DFT results

r2SCAN run on Ca2InSn3 (Cmmm) finished: real part of the dielectric function at 633 nm = -16, imaginary permittivity ε″ at 633 nm = 18
r2SCAN run on Tm₂Au₂In (P4/mbm) finished: bandwidth of hyperbolic dispersion = 0.00 eV, absorptive part ε_2 of the interband dielectric function averaged from 800 to 2500 nm = 40
HSE06 run on Na₂Pb₃HfS₆ (C2/m) finished: theoretical lowest direct bandgap = 2.15 eV, theoretical band gap including spin-orbit coupling = 1.78 eV, theoretical lowest direct energy gap with spin–orbit effects = 1.83 eV
r2SCAN + spin-orbit coupling run on Ac₆WO₁₂ (R-3) finished: SOC-induced valence-band spin splitting = 0.00 meV, valence-band spin-splitting strength α_v = 0.00 eV Å, conduction-band spin splitting = 0.00 meV, k-linear conduction-band spin-splitting coefficient = 0.00 eV Å
r2SCAN+rVV10 shifted to the HSE06 gap run on Ra₂TeSe₂ (I4/mmm) finished: ordinary refractive index at 589 nm = 2.41, refractive index along the c axis at 589 nm = 3.72
r2SCAN run on Mg₃Ir₂Si₃ (Pnma) finished: density of electronic states at ε_F = 0.26 per eV per atom
r2SCAN run on YCo₂GeSi (I4mm) finished: optical absorption per unit volume of a small spherical particle in water between 400 and 700 nm = 16 μm²/μm³, optical absorption per unit volume of a small spherical particle in water between 700 and 1350 nm = 7.6 μm²/μm³
r2SCAN+rVV10 run on CaLa₄Te₅ (I4/m) finished: free-carrier plasma energy without interband screening = 3.87 eV, smallest eigenvalue of the unscreened plasma frequency tensor = 3.60 eV, lowest plasmon excitation energy = 10.19 eV, solar absorptance of an opaque sample = 57 %, VLT (10 nm film) = 76 %, bandwidth of hyperbolic dispersion = 0.00 eV
r2SCAN run on Rb₃CaMg₂F₉ (P-3m1) finished: valence-band separation E_v1 − E_v2 = 0.00 eV
r2SCAN+rVV10 run on Ba2ThS4 (Pbam) finished: E_form = -2.4 eV per atom
r2SCAN+rVV10 run on Eu3Al2As4 (C2/c) finished: magnetic polarization J = 1.08 T, P(E_F) = 100 %
r2SCAN run on HfZr₂Ni₂Pd₂P₄ (Pm) finished: real part of the dielectric function at 633 nm = 6.8, imaginary permittivity ε″ at 633 nm = 22